DFT results

According to r2SCAN, Rh3PtSi2 in Pmc21 has a mean Bader basin volume (Rh) of 15.2 Å³, a mean Bader basin volume (Pt) of 17.3 Å³ and a mean Bader basin volume (Si) of 9.0 Å³. At the r²SCAN+rVV10 level, AcRb₃Te₆Y₂ in No. 12 shows a mean Bader basin volume (Rb) of 30.1 Å³, a mean Bader basin volume (Y) of 16.9 Å³, a mean Bader basin volume (Ac) of 27.3 Å³ and a mean Bader basin volume (Te) of 52.5 Å³. According to r2SCAN, Ga₂Pt₃Rh in No. 26 has a mean Bader basin volume (Rh) of 15.3 Å³, a mean Bader basin volume (Pt) of 17.4 Å³ and a mean Bader basin volume (Ga) of 10.1 Å³. At the r²SCAN+rVV10 level, AlBa₂SbTe₅ in No. 36 shows a mean Bader basin volume (Ba) of 28.5 Å³, a mean Bader basin volume (Al) of 9.1 Å³, a mean Bader basin volume (Sb) of 25.4 Å³ and a mean Bader basin volume (Te) of 45.5 Å³. According to r2SCAN, CrMo₁₄Nb in No. 123 has a mean Bader basin volume (Nb) of 13.9 Å³, a mean Bader basin volume (Mo) of 15.9 Å³ and a mean Bader basin volume (Cr) of 12.1 Å³. According to r2SCAN, HfZrAl2 in Amm2 has a mean Bader basin volume (Hf) of 18.4 Å³, a mean Bader basin volume (Zr) of 17.2 Å³ and a mean Bader basin volume (Al) of 20.6 Å³. According to r2SCAN, Sr2Zn3Al in Fmmm has a mean Bader basin volume (Sr) of 20.8 Å³, a mean Bader basin volume (Zn) of 28.4 Å³ and a mean Bader basin volume (Al) of 27.4 Å³. At the r2SCAN level, Fe₂ZnZr₈ in No. 12 shows a mean Bader basin volume (Zr) of 19.0 Å³, a mean Bader basin volume (Fe) of 21.7 Å³ and a mean Bader basin volume (Zn) of 25.1 Å³. According to r²SCAN+rVV10, Li(XeF2)3(AsF6) in P21 has a mean Bader basin volume (Li) of 2.7 Å³, a mean Bader basin volume (As) of 5.0 Å³, a mean Bader basin volume (Xe) of 32.5 Å³ and a mean Bader basin volume (F) of 15.6 Å³. At the r2SCAN level, Fe₉NbW₂ in No. 166 shows a mean Bader basin volume (Nb) of 15.2 Å³, a mean Bader basin volume (W) of 16.7 Å³ and a mean Bader basin volume (Fe) of 11.9 Å³. At the r2SCAN level, Pt₂Ru₃Ta₂ in No. 12 shows a mean Bader basin volume (Ta) of 12.4 Å³, a mean Bader basin volume (Ru) of 15.0 Å³ and a mean Bader basin volume (Pt) of 17.9 Å³. According to r²SCAN+rVV10, U2Se3S in C2/m has a mean Bader basin volume (U) of 20.3 Å³, a mean Bader basin volume (Se) of 33.8 Å³ and a mean Bader basin volume (S) of 24.5 Å³. At the r2SCAN level, FePt₄ in No. 166 shows a mean Bader basin volume (Fe) of 10.4 Å³ and a mean Bader basin volume (Pt) of 15.9 Å³. At the r2SCAN level, Pd8P2Te in C2/m shows a mean Bader basin volume (Pd) of 15.6 Å³, a mean Bader basin volume (P) of 12.3 Å³ and a mean Bader basin volume (Te) of 20.8 Å³. At the r2SCAN level, GeS₄Sc₂ in No. 62 shows a mean Bader basin volume (Sc) of 10.2 Å³, a mean Bader basin volume (Ge) of 19.0 Å³ and a mean Bader basin volume (S) of 27.2 Å³. According to r2SCAN, SrMgAgAu in R3m has a mean Bader basin volume (Sr) of 21.4 Å³, a mean Bader basin volume (Mg) of 8.7 Å³, a mean Bader basin volume (Ag) of 33.2 Å³ and a mean Bader basin volume (Au) of 38.4 Å³.